{"formula": "N vacancy plus H close to the interface between HfO2 and the (0001) face of GaN", "case": "1.5 Å from the HfO2/Ga-face GaN(0001) interface (interface 1), on the GaN side", "xc": "HISS", "remark": "one site in one model; the defect moves or rebonds away from this site; includes a wider rearrangement of the stack; not checked against measurements", "energy released on binding a free H atom, with the defect in charge state +1 both before and after [eV]": 0.46}
{"formula": "Zn0.67Mg0.33O (wurtzite), Ca content 16.7% of cation sites", "case": "no applied stress, one SQS realization with cell contents Zn24Mg16Ca8O48, uniformly poled (one domain)", "xc": "DFT (r2SCAN)", "remark": "not checked against measurements", "piezoelectric tensor component e33 [C/m²]": 1.74, "piezoelectric tensor component e31 [C/m²]": -0.62, "piezoelectric tensor component e15 [C/m²]": -0.41, "substrate-clamped piezoelectric coefficient (e31,f) [C/m²]": -1.88}
{"formula": "adsorbate-free Re(0001) surface", "case": "ordered monolayer of the amine C4H11N (R-NH2 → RNH2*, R = butyl)", "xc": "r2SCAN+rVV10 on rev-vdW-DF2 geometries", "remark": "not checked against measurements; a small difference, which magnifies errors", "reaction energy ΔEr per molecule inserted into the monolayer (from 3.81 to 4.36 molecules/nm², negative if downhill) [eV]": -0.4, "reaction energy ΔEr per molecule inserted into the monolayer (from 4.36 to 5.08 molecules/nm², negative if downhill) [eV]": -1.0}
{"formula": "gas-phase protolysis Pt(MeCp)(CH3)F2 + HF → Pt(MeCp)F3 + CH4", "xc": "PW6B95-D3(BJ)//ωB97X-D3(BJ)", "remark": "the same calculation in ωB97M-V missed its lab check on transition metals' reaction enthalpies", "enthalpy change from reactants to products at 298 K [kJ mol⁻¹]": 49.9}
{"formula": "AlN(0001) at 3 F per 4 top-layer Al, in which 1.0 N atoms per nm² have each been replaced by 3 F", "case": "1.00 nm² surface cell", "xc": "r2SCAN+rVV10", "remark": "a rebuilt layer, which a real surface needn't reach; the polar slab has an unscreened field", "valence band maximum of the slab's upper half relative to vacuum [eV]": -8.80, "lowest unoccupied state in the upper half of the slab, referenced to the vacuum level [eV]": -3.82}
{"formula": "chlorinated rutile TiO2(110), with 2.6 terminal Cl and 2.6 bridging Cl per nm²", "case": "C atom (bonded to H and 2 O) of intact adsorbed HCOOH, θ = 0.87 nm⁻²", "xc": "r2SCAN ΔSCF on r2SCAN+rVV10 geometries", "remark": "not checked against measurements", "C 1s CLS, initial-state component, relative to C bonded to H and 2 O in HCOOH(g) [eV]": 1.98}
{"formula": "parallel-plate capacitor of wurtzite-type Al0.67Sc0.33N(0001) with both Mo(110) plates grounded", "case": "8 cation planes thick, ordered alloy with zigzag chains of the rarer cation, bcc Mo strained to fit the film, abrupt single-domain model, with Nb in place of the metal of the electrode's first plane at its top interface, polarized away from the top interface", "xc": "LDA on r2SCAN+rVV10 geometries", "remark": "not checked against measurements", "out-of-plane internal field E_int in the film (positive if parallel to the polarization) [MV/cm]": 3.9}
{"formula": "•Si≡(Ge,O,Si) dangling bond near the interface of the HfO2/SiO2/Si0.75Ge0.25(001) stack with the Si0.75Ge0.25 strained to Si", "case": "0.6 Å into the Si0.75Ge0.25 from interface 1, the upper (001) face of Si0.75Ge0.25 against SiO2, total charge 0, reaction: Si-F → bare Si + F in a nearby bond", "xc": "r2SCAN + transition-state theory with a kT/h prefactor", "remark": "one path at one site in one model; the bonds that change differ from those named; a higher saddle may be missing; more than one step, with one saddle converged; a lower spin state wasn't relaxed; not checked against measurements", "log₁₀ of the forward reaction rate constant, s⁻¹, at 125 °C": -23.5, "log₁₀ of the forward reaction rate constant, s⁻¹, at 400 °C": -8.4, "log₁₀ of the backward reaction rate constant, s⁻¹, at 125 °C": 5.3, "log₁₀ of the backward reaction rate constant, s⁻¹, at 400 °C": 8.7}
{"formula": "NiO(100) at zero adsorbate coverage", "case": "etch step CF3I(g) → CF3 (near the surface, with no covalent bond to it) + I (on 2 Ni) (CF3I breaking its C-I bond), 1.38 nm² surface cell", "xc": "HSE06-D3(BJ)//r2SCAN+rVV10", "remark": "not checked against measurements; a structure isn't fully relaxed; no Hubbard U; the product is barely a minimum", "energy barrier for the back reaction [eV]": 0.02}
{"formula": "a-SiO2 terminated by OH at an areal density of 4.1 nm⁻²", "case": "band of the O-H stretch of hydrogen-bonded OH bonded to Si (the 3rd highest in wavenumber of 3 such; one mode per cell) at the reacting site after the step O-H* + SiMe3(NEt2) → O-SiMe2(NEt2)* + CH4, cell area 1.5 nm²", "xc": "r2SCAN+rVV10", "remark": "not checked against measurements; one small patch, and a learned potential made the glass; the product may have lower forms", "integrated IR absorption intensity per cell, polarised along the surface normal [km/mol]": 220}
{"formula": "gaseous Co(EtCp)H", "case": "name: (ethylcyclopentadienyl)hydridocobalt", "xc": "G0W0@ωB97X-D3(BJ)//ωB97X-D3(BJ)", "remark": "not checked against measurements", "negative of the energy of occupied level 31 relative to vacuum, counted from the highest, degenerate levels grouped [eV]": 22.5, "negative of the energy of occupied level 32 relative to vacuum, counted from the highest, degenerate levels grouped [eV]": 24.7, "negative of the energy of occupied level 33 relative to vacuum, counted from the highest, degenerate levels grouped [eV]": 27.2}
{"formula": "reaction HI* → H* + I* on Mo(110) precovered with 2.3 (Cp) per nm²", "case": "surface cell area 1.75 nm²", "xc": "harmonic transition-state theory on RPBE//rev-vdW-DF2", "remark": "any barrier to entering the layer is left out; the saddle is mainly another motion than the bond's breaking", "log10 of the unblocked reaction probability per gas-surface encounter at 300 °C (no blocking by the layer)": -2.8}